Calculated properties

formula & symmetry & case & theory & remark & result \\
\hline
monoclinic HfO2 & P21/c & C on O's site, on the O site with 3 Hf neighbours at a mean 2.08 Å, net spin 1 μB at charge +3 and 0 μB at charge +2 & r²SCAN + one-dimensional multiphonon theory with HSE06 coupling & it has rearranged away from the named sites; one charge is never the lowest (negative U); the spin is unsure; other routes probably dominate; such values missed their lab check badly, and real capture can be far faster & direct NMP electron capture cross section, 300 K, charge state +3 6e-18 cm² \\
adsorbed Hf atom (Hf_ad) on free-standing monolayer 1T-SnS2 & - & - & rev-vdW-DF2 & a carrier spreads over the cell; such values missed their lab check & (+2/+1) defect level above the top of the valence band 0.41 eV; (+2/+1) defect level below the bottom of the conduction band 1.07 eV; ε(+2/+1) − E_vac -6.53 eV \\
F diffusion into the Al/Rh-terminated RhAl(110) surface & - & 1.3 F atoms/nm², from its most stable site on the surface to that 2.15 to 4.3 Å deep & RPBE on rescaled rev-vdW-DF2 geometries & not checked against measurements; has an imaginary mode, so a lower structure may lie near & overall activation barrier E_a (not ZPE-corrected) 5.04 eV \\
breakdown of Sc(C2H5)I2 already adsorbed on Al/Sc-terminated Al3Sc(111) into ScI2* and C2H5* & - & - & harmonic transition-state theory on optB88-vdW//rev-vdW-DF2 & the same calculation in rev-vdW-DF2 missed its lab check on barriers & log10 k_fwd (s⁻¹) at 200 °C 6.6; log10 k_fwd (s⁻¹) at 300 °C 7.7; log10 k_fwd (s⁻¹) at 400 °C 8.5; log10 k_b (s⁻¹ per site, unit coverages) at 300 °C 10.4 \\